Simulation summary

We ran rev-vdW-DF2 on solid W(C3H5N)(MeCN)Cl4 (C3H5N has SMILES C=CC[N-2]) (molecular crystal, space group P21, 2 formula units per primitive cell, an ordered model of a disordered crystal) and found that its d_avg(W–Cl) is 2.350 Å, its d_avg(W–N) is 2.016 Å, its closest approach of chlorine and hydrogen atoms in different molecules is 2.66 Å, its closest approach of chlorine and carbon atoms in different molecules is 3.42 Å, its closest approach of carbon and hydrogen atoms in different molecules is 2.87 Å and its closest approach of tungsten and carbon atoms in different molecules is 4.39 Å.